DFT results

According to r²SCAN, tetragonal Sr2Ti2As2OF2 (I4/mmm, no. 139) has a frequency-pressure slope of the highest phonon mode of 11.0 cm-1/GPa, a Grüneisen parameter of the highest-frequency mode of 1.60, a minimum phonon Gruneisen parameter with a low-frequency cutoff of 50 cm-1 of 0.25 and a bulk modulus of 76 GPa.